Calculated properties

HSE06 hybrid DFT gives a complex of Al-site Y and Al-site B in AlN (charge +1, spin 1/2, about Cs symmetry, nucleus: N with 3 Al at 1.91 to 1.94 Å and 1 Y at 2.96 Å, with the most spin) an isotropic ¹⁴N hyperfine coupling a of 25.3 MHz, an axial ¹⁴N hyperfine coupling b (A∥ = a + 2b) of 36.8 MHz, a quadrupole coupling eQVzz/h of ¹⁴N of 5.58 MHz, a field-gradient asymmetry η of 0.08, a net spin on the atom (in its Voronoi cell) of 0.816 electrons and a net s spin on the atom (in its PAW sphere) of 0.019 electrons.
HSE06 hybrid DFT gives a complex of B-site Mg and B-site C in h-BN (at the measured lattice, charge +1, spin 1/2, about C1 symmetry, nucleus: N with 3 B at 1.45 to 1.46 Å, 2.41 Å from the atom with the most spin) an isotropic ¹⁴N hyperfine coupling a of 7.39 MHz, an axial ¹⁴N hyperfine coupling b (A∥ = a + 2b) of 2.36 MHz, a net spin on the atom (in its Voronoi cell) of 0.037 electrons, a net s spin on the atom (in its PAW sphere) of 0.003 electrons and a net p spin on the atom (in its PAW sphere) of 0.029 electrons.
r²SCAN on HSE06 geometries gives a complex of Ga-site In and Ga-site Be in GaN (charge 0, spin 1/2, about C1 symmetry, nucleus: N with 3 Ga at 1.94 Å, with the most spin) (remark: in a test radical the isotropic part was over 25% off the all-electron value) an isotropic ¹⁴N hyperfine coupling a of 51.6 MHz and an axial ¹⁴N hyperfine coupling b (A∥ = a + 2b) of 34.3 MHz.
r²SCAN on HSE06 geometries predicts that a complex of Si-site P and Si-site Mg in beta-Si3N4 (charge 0, spin 1/2, about C1 symmetry, nucleus: N with 1 P at 1.69 Å and 2 Si at 1.78 Å, 2.9 Å from the atom with the most spin) (remark: in a test radical the isotropic part was over 25% off the all-electron value) has an isotropic ¹⁴N hyperfine coupling a of 3.88 MHz and an axial ¹⁴N hyperfine coupling b (A∥ = a + 2b) of 2.74 MHz.
HSE06 hybrid DFT predicts that a complex of O-site N and O-site N in monoclinic ZrO2 (charge +2, spin 1, on the O site with 3 Zr at a mean 2.09 Å and the O site with 3 Zr at a mean 2.09 Å, about C1 symmetry, nucleus: N with 1 N at 1.26 Å and 2 Zr at 2.23 to 2.28 Å, part of the defect and with the most spin) (remark: the ground state is unsure) has an isotropic ¹⁴N hyperfine coupling a of 12.7 MHz, an axial ¹⁴N hyperfine coupling b (A∥ = a + 2b) of -11.2 MHz, a net spin on the atom (in its Voronoi cell) of 0.842 electrons, a net s spin on the atom (in its PAW sphere) of 0.019 electrons and a net p spin on the atom (in its PAW sphere) of 0.533 electrons.
PBEsol on HSE06 geometries predicts that a complex of Si-site P and Si-site B in sinoite (Si2N2O) (charge -1, spin 1/2, about C1 symmetry, nucleus: N with 3 Si at 1.71 to 1.75 Å, 3.03 Å from the atom with the most spin) (remark: this charge is never the stable one) has an isotropic ¹⁴N hyperfine coupling a of 17.8 MHz, an axial ¹⁴N hyperfine coupling b (A∥ = a + 2b) of 1.41 MHz, a quadrupole coupling eQVzz/h of ¹⁴N of -2.20 MHz and a net spin on the atom (in its Voronoi cell) of 0.050 electrons.